Simulation summary

1. MoB₃ (molybdenum boride) (space group R3̄m), +2.4% biaxial strain in the (0001) plane: r²SCAN volume 9 Å³/atom
2. BaAuSb (barium gold antimonide) (space group I4₁md): r²SCAN density of states within about 0.4 eV of the Fermi level 0.200 states/eV per atom
3. ordered InP₀.₂₅As₀.₇₅ (space group Pmm2): r²SCAN density 5.343 g/cm³, mean distance to the nearest neighbour 2.604 Å, lattice constant a 4.284 Å, lattice constant b 8.569 Å, lattice constant c 6.054 Å, mean distance from the In site to its 4 nearest neighbours 2.623 Å
4. TiIrMgAl (space group F-43m), on the lattice of TiIrZnAl: GGA-PBEsol calculated band gap 0.9 eV
5. Al2In2N2PAs (space group Pmm2), +1% biaxial strain in the (100) plane: r2SCAN+D4 density of states within about 0.2 eV of the Fermi level 0.129 states/eV per atom
6. Ge₃O₄ (space group P2₁/c), +1.5% uniaxial strain along [001]: HSE calculated band gap 3.2 eV
7. Ca₂Cd₃Se₄Te (space group Cm), +0.75% uniaxial strain along [100]: HSE volume 26 Å³/atom
8. VSnTaS₆ (vanadium tin tantalum sulfide) (space group P3m1): optPBE-vdW energy of formation -0.8 eV/atom